Simulation summary

At the G0W0@ωB97X-D3(BJ)//ωB97X-D3(BJ) level, gaseous GeMe2(CF3) (name: dimethyl(trifluoromethyl)germanium) (remark: not checked against measurements) shows a vertical ionization energy from occupied level 13 (counted from the HOMO, degenerate levels as one) of 15.3 eV, a vertical ionization energy from occupied level 14 (counted from the HOMO, degenerate levels as one) of 15.3 eV, a vertical ionization energy from occupied level 15 (counted from the HOMO, degenerate levels as one) of 15.4 eV, a vertical ionization energy from occupied level 16 (counted from the HOMO, degenerate levels as one) of 15.8 eV, a vertical ionization energy from occupied level 17 (counted from the HOMO, degenerate levels as one) of 16.2 eV and a vertical ionization energy from occupied level 18 (counted from the HOMO, degenerate levels as one) of 16.3 eV.
According to G0W0@ωB97X-D3(BJ)//ωB97X-D3(BJ), gaseous MeCpH (name: 1-methylcyclopentadiene) (remark: not checked against measurements) has a vertical ionization energy from occupied level 13 (counted from the HOMO, degenerate levels as one) of 21.5 eV, a vertical ionization energy from occupied level 14 (counted from the HOMO, degenerate levels as one) of 22.4 eV, a vertical ionization energy from occupied level 15 (counted from the HOMO, degenerate levels as one) of 23.8 eV and a vertical ionization energy from occupied level 16 (counted from the HOMO, degenerate levels as one) of 26.5 eV.
According to G0W0@ωB97X-D3(BJ)//ωB97X-D3(BJ), gaseous S(OtBu)2 (name: bis(tert-butoxo)sulfur) has a vertical ionization energy from occupied level 13 (counted from the HOMO, degenerate levels as one) of 15.7 eV, a vertical ionization energy from occupied level 14 (counted from the HOMO, degenerate levels as one) of 16.0 eV, a vertical ionization energy from occupied level 15 (counted from the HOMO, degenerate levels as one) of 16.6 eV, a vertical ionization energy from occupied level 16 (counted from the HOMO, degenerate levels as one) of 17.7 eV and a vertical ionization energy from occupied level 17 (counted from the HOMO, degenerate levels as one) of 19.0 eV.
According to G0W0@ωB97X-D3(BJ)//ωB97X-D3(BJ), gaseous RuOBr (name: bromooxoruthenium) (remark: not checked against measurements; a ground state's spin is unsure) has a vertical ionization energy from occupied level 13 (counted from the HOMO, degenerate levels as one) of 13.3 eV, a vertical ionization energy from occupied level 14 (counted from the HOMO, degenerate levels as one) of 14.0 eV, a vertical ionization energy from occupied level 15 (counted from the HOMO, degenerate levels as one) of 14.8 eV, a vertical ionization energy from occupied level 16 (counted from the HOMO, degenerate levels as one) of 15.1 eV, a vertical ionization energy from occupied level 17 (counted from the HOMO, degenerate levels as one) of 23.6 eV and a vertical ionization energy from occupied level 18 (counted from the HOMO, degenerate levels as one) of 28.0 eV.
At the G0W0@ωB97X-D3(BJ)//ωB97X-D3(BJ) level, gaseous Zr(OMe)4(SMe2) (name: (dimethyl sulfide)tetramethoxozirconium) (remark: not checked against measurements) shows a vertical ionization energy from occupied level 13 (counted from the HOMO, degenerate levels as one) of 15.0 eV, a vertical ionization energy from occupied level 14 (counted from the HOMO, degenerate levels as one) of 15.1 eV, a vertical ionization energy from occupied level 15 (counted from the HOMO, degenerate levels as one) of 15.3 eV, a vertical ionization energy from occupied level 16 (counted from the HOMO, degenerate levels as one) of 15.7 eV, a vertical ionization energy from occupied level 17 (counted from the HOMO, degenerate levels as one) of 19.8 eV and a vertical ionization energy from occupied level 18 (counted from the HOMO, degenerate levels as one) of 21.4 eV.
According to G0W0@ωB97X-D3(BJ)//ωB97X-D3(BJ), gaseous WCp (name: (cyclopentadienyl)tungsten) (remark: not checked against measurements; a ground state's spin is unsure; a structure keeps a stray imaginary mode) has a vertical ionization energy from occupied level 13 (counted from the HOMO, degenerate levels as one) of 17.9 eV, a vertical ionization energy from occupied level 14 (counted from the HOMO, degenerate levels as one) of 18.4 eV, a vertical ionization energy from occupied level 15 (counted from the HOMO, degenerate levels as one) of 22.9 eV and a vertical ionization energy from occupied level 16 (counted from the HOMO, degenerate levels as one) of 27.3 eV.
According to G0W0@ωB97X-D3(BJ)//ωB97X-D3(BJ), gaseous VBr3 (name: vanadium tribromide) (remark: not checked against measurements) has a vertical ionization energy from occupied level 13 (counted from the HOMO, degenerate levels as one) of 13.1 eV, a vertical ionization energy from occupied level 14 (counted from the HOMO, degenerate levels as one) of 13.3 eV and a vertical ionization energy from occupied level 15 (counted from the HOMO, degenerate levels as one) of 24.2 eV.
According to G0W0@ωB97X-D3(BJ)//ωB97X-D3(BJ), gaseous Mo(dmae) (name: (2-dimethylaminoethoxo)molybdenum) (remark: not checked against measurements) has a vertical ionization energy from occupied level 13 (counted from the HOMO, degenerate levels as one) of 13.9 eV, a vertical ionization energy from occupied level 14 (counted from the HOMO, degenerate levels as one) of 14.6 eV, a vertical ionization energy from occupied level 15 (counted from the HOMO, degenerate levels as one) of 14.8 eV, a vertical ionization energy from occupied level 16 (counted from the HOMO, degenerate levels as one) of 15.3 eV, a vertical ionization energy from occupied level 17 (counted from the HOMO, degenerate levels as one) of 16.3 eV and a vertical ionization energy from occupied level 18 (counted from the HOMO, degenerate levels as one) of 17.0 eV.
At the G0W0@ωB97X-D3(BJ)//ωB97X-D3(BJ) level, gaseous FeF2 (name: iron difluoride) (remark: not checked against measurements) shows a vertical ionization energy from occupied level 13 (counted from the HOMO, degenerate levels as one) of 35.9 eV.
At the G0W0@ωB97X-D3(BJ)//ωB97X-D3(BJ) level, gaseous Ru(allyl)(CO)2 (name: (allyl)dicarbonylruthenium) (remark: not checked against measurements) shows a vertical ionization energy from occupied level 13 (counted from the HOMO, degenerate levels as one) of 18.5 eV, a vertical ionization energy from occupied level 14 (counted from the HOMO, degenerate levels as one) of 18.6 eV, a vertical ionization energy from occupied level 15 (counted from the HOMO, degenerate levels as one) of 18.9 eV, a vertical ionization energy from occupied level 16 (counted from the HOMO, degenerate levels as one) of 22.0 eV, a vertical ionization energy from occupied level 17 (counted from the HOMO, degenerate levels as one) of 25.4 eV and a vertical ionization energy from occupied level 18 (counted from the HOMO, degenerate levels as one) of 34.3 eV.
At the G0W0@ωB97X-D3(BJ)//ωB97X-D3(BJ) level, gaseous SiMe(NC4H8) (name: methyl(pyrrolidino)silicon) shows a vertical ionization energy from occupied level 13 (counted from the HOMO, degenerate levels as one) of 19.6 eV.
At the G0W0@ωB97X-D3(BJ)//ωB97X-D3(BJ) level, gaseous SnCl(NH2)2 (name: diamidochlorotin) (remark: not checked against measurements) shows a vertical ionization energy from occupied level 13 (counted from the HOMO, degenerate levels as one) of 16.4 eV, a vertical ionization energy from occupied level 14 (counted from the HOMO, degenerate levels as one) of 16.5 eV, a vertical ionization energy from occupied level 15 (counted from the HOMO, degenerate levels as one) of 24.2 eV, a vertical ionization energy from occupied level 16 (counted from the HOMO, degenerate levels as one) of 26.3 eV and a vertical ionization energy from occupied level 17 (counted from the HOMO, degenerate levels as one) of 26.7 eV.
At the G0W0@ωB97X-D3(BJ)//ωB97X-D3(BJ) level, gaseous Ge(dmae)2 (name: bis(2-dimethylaminoethoxo)germanium) shows a vertical ionization energy from occupied level 13 (counted from the HOMO, degenerate levels as one) of 14.3 eV, a vertical ionization energy from occupied level 14 (counted from the HOMO, degenerate levels as one) of 14.7 eV, a vertical ionization energy from occupied level 15 (counted from the HOMO, degenerate levels as one) of 15.2 eV, a vertical ionization energy from occupied level 16 (counted from the HOMO, degenerate levels as one) of 15.9 eV, a vertical ionization energy from occupied level 17 (counted from the HOMO, degenerate levels as one) of 16.5 eV and a vertical ionization energy from occupied level 18 (counted from the HOMO, degenerate levels as one) of 16.8 eV.
According to G0W0@ωB97X-D3(BJ)//ωB97X-D3(BJ), gaseous CuCp(N2) (name: (cyclopentadienyl)(dinitrogen)copper) (remark: not checked against measurements) has a vertical ionization energy from occupied level 13 (counted from the HOMO, degenerate levels as one) of 22.0 eV, a vertical ionization energy from occupied level 14 (counted from the HOMO, degenerate levels as one) of 26.5 eV and a vertical ionization energy from occupied level 15 (counted from the HOMO, degenerate levels as one) of 35.4 eV.
At the G0W0@ωB97X-D3(BJ)//ωB97X-D3(BJ) level, gaseous SiF2I (name: difluoroiodosilyl radical) (remark: not checked against measurements) shows a vertical ionization energy from occupied level 13 (counted from the HOMO, degenerate levels as one) of 37.9 eV.
At the G0W0@ωB97X-D3(BJ)//ωB97X-D3(BJ) level, gaseous RuCl(NH2) (name: amidochlororuthenium) (remark: not checked against measurements) shows a vertical ionization energy from occupied level 13 (counted from the HOMO, degenerate levels as one) of 13.0 eV, a vertical ionization energy from occupied level 14 (counted from the HOMO, degenerate levels as one) of 14.2 eV, a vertical ionization energy from occupied level 15 (counted from the HOMO, degenerate levels as one) of 15.1 eV, a vertical ionization energy from occupied level 16 (counted from the HOMO, degenerate levels as one) of 16.5 eV, a vertical ionization energy from occupied level 17 (counted from the HOMO, degenerate levels as one) of 16.9 eV and a vertical ionization energy from occupied level 18 (counted from the HOMO, degenerate levels as one) of 23.8 eV.